Simulation summary

GFN1-xTB (tight binding) predicts that ordered Sn0.375Ge0.3125Si0.3125 (space group P3m1) (remark: without LO-TO splitting) has a highest optical phonon frequency at Γ of 425 cm⁻¹.
r2SCAN+rVV10 gives MnGa2S2Se2 (space group P1) a ΔEf of -0.9 eV/atom.
DFT (LDA) predicts that CaCd (space group Pnma) (remark: doubtful: it relaxed to a cell whose proportions differ from the given one's by over 8%) has a ΔEf of -0.3 eV/atom.
MACE-MPA-0 (machine-learned potential) gives CaPt2GaSn (space group P4/nmm) a V/N of 21 A^3/atom.
DFT-PBEsol gives TiTa3Nb2Ru6 (space group P4mm) a compression modulus of 251 GPa.
DFT (LDA) gives Au4Ag4Ge (space group I4/mmm) a V/N of 17 A^3/atom.
MACE-MPA-0 (machine-learned potential) gives PtCoAl (space group C2/m) a modulus of rigidity (Hill average) of 62.36 GPa, a VRH Young's modulus of 168.8 GPa, a Poisson's ratio (Hill) of 0.353, a speed of sound (longitudinal, polycrystalline) of 4.861 km s⁻¹, a transverse wave speed cT in a polycrystalline solid of 2.314 km s⁻¹ and a Debye temperature derived from elastic moduli of 326.6 K.
HLE17 gives AgAu3Al4O8 (space group Imm2) an average electron effective mass of 0.53 mₑ.
DFT (LDA) predicts that GaB2N3 (space group P-6m2) (cell parameters taken from AlB2N3) has a calculated bandgap energy of 0.0 eV.
PET-OMat-S (machine-learned potential) predicts that CrV2WN4 (space group P-6m2) (+1.5% [0001] uniaxial strain) has a strain energy of 4.845 meV per atom and an applied uniaxial stress (σ > 0 for tension) of 11.26 GPa.
DFT (LDA) gives C5H9Br4Hg2NO2 (space group P1) a calculated bandgap energy of 2.7 eV.
HSE06+D3 gives SnGe2SSe5 (space group Cm) (+0.8% (001) biaxial strain) a calculated smallest direct gap of 1.322 eV, a strain energy of 1.435 meV per atom and an average in-plane normal stress (+ tensile, − compressive) of 1.219 GPa.
HSE12s gives Pb2FeTaO6 (space group Pmm2) (+2% [001] uniaxial strain) (remark: not the ground state) a calculated bandgap energy of 2.9 eV.
DFT-HSE06 gives FeRh2S4 (space group P-1) (remark: doubtful: the run may have ended in a false, metastable or unconverged electronic or spin state) a calculated bandgap energy of 1.1 eV.
DFT-r2SCAN predicts that MnSe (space group P-3m1) (+2% (0001) biaxial strain) has a highest spin moment of any atom of 4.224 Bohr magnetons.
MN15-L predicts that Mg3CoAu2 (space group P4/mmm) has a near-Fermi-level density of states (DOS, window half-width ≈ 0.2 eV) of 0.384 states/eV per atom.
DFT-r2SCAN predicts that TiCo5 (space group F-43m) (+0.75% (001) biaxial strain) (remark: doubtful) has a near-Fermi-level density of states (DOS, window half-width ≈ 0.2 eV) of 1.039 states/eV per atom, a near-EF spin polarization of -56.90 %, a highest spin moment of any atom of 1.903 Bohr magnetons, an orbital contribution to the magnetic moment of the most magnetic element of 0.069 Bohr magnetons, a strain energy of 1.073 meV per atom and an average in-plane normal stress (+ tensile, − compressive) of 1.662 GPa.
r2SCAN+D4 gives C4Br6 (space group R-3m) (pressure: 4.5 GPa) a harmonic mean of the directional hole effective masses of 0.922 mₑ.
DFT-HSE06 predicts that In3B2SbAs4 (space group Imm2) (remark: doubtful: it includes the strain energy of another functional's geometry) has a ΔEf of 0.1 eV/atom.
TM predicts that ScAuPd (space group P4/mmm) has a near-Fermi-level density of states (DOS, window half-width ≈ 0.2 eV) of 0.588 states/eV per atom.
MACE-MPA-0 (machine-learned potential) predicts that CuIrSnSe4 (space group Imma) has a compression modulus of 66 GPa.
HSE12 predicts that ordered InP0.2As0.8 (space group I-4) (pressure: 3 GPa) has a calculated smallest direct gap of 1.092 eV.
WC gives ordered PbMo0.5W0.5O4 (space group I-4) (remark: doubtful: it includes the strain energy of another functional's geometry) a ΔEf of -1.9 eV/atom.
rSCAN gives Ti3Re8Al (space group P3m1) (remark: doubtful: the average over energy may be far from the value at the Fermi level itself, and can even change the other way) a near-Fermi-level density of states (DOS, window half-width ≈ 0.4 eV) of 0.761 states/eV per atom.